First-principles data

ruthenium metal (Ru) (P6_3/mmc), diffusion of interstitial sulfur, highest-energy transition state of (001) in-plane migration, S neighboring 7 Ru by r²SCAN -> lower S vibrational frequency ħω normal to the jump path in a rigid host lattice 71 meV, upper local-mode energy ħω_⊥ of sulfur transverse to the path (frozen host) 75 meV
tungsten disilicide (WSi2) (I4/mmm), interstitial sulfur (S_{i}), most favorable position, S surrounded by 6 Si and 2 W atoms by r²SCAN -> ħω_min of the three S normal modes (frozen host) 50 meV, S vibrational energy ħω (middle of three modes, frozen host lattice) 54 meV, highest S vibrational frequency ħω in the rigid-lattice approximation 69 meV